Simulation summary

Compound  System  Functional  Remark  Result
the gas-phase reaction ZrCl4(PH3) → ZrCl4 + PH3  -  a collision-limit estimate on ωB97M-V//PBE0-D3(BJ)  not checked against measurements  log10 of an upper bound on the high-pressure rate constant in s⁻¹ (200 °C) 12.6
[VO(H2O2)(O2)2]− in water  roughly pentagonal pyramidal, singlet, ligand bound by 4 O and 1 OH, protonated at O and coordinated O; ligand, in any protonation state: peroxide  ωB97M-V/SMD//B3LYP-D4 with no outer waters  -  intrinsic atomic orbital charge on V 1.36 e; intrinsic atomic orbital charge on the H2O2 ligand 0.14 e; mean intrinsic atomic orbital charge per O2 ligand -0.93 e; intrinsic atomic orbital charge on the oxo ligand -0.63 e; intrinsic atomic orbital charge on the most positive H 0.451 e
gaseous RuH(CO)  name: carbonylhydridoruthenium  ωB97M-V//ωB97X-D3(BJ)  -  Ru 4d share of the orbital emptied by vertical ionization 100 %; root-mean-square radius of the orbital emptied by vertical ionization 1.0 Å
Co_Si at the CoSi2(111)/Ti(0001) coincidence interface (Si-terminated CoSi2)  substituting on the most compressed Si site, one antisite atom per 0.86 nm², matched at 7:12 surface cells, rotated by 10.9°, Ti strained by -2.2% and -2.2%  r2SCAN meta-GGA  not checked against measurements; an idealized interface, with no sites tried inside the Ti; the partner has distorted; the host has moments that may be an artifact; the interface was relaxed in a higher electronic state  segregation energy from a substitutional site in bulk CoSi2 (negative if bound) -0.27 eV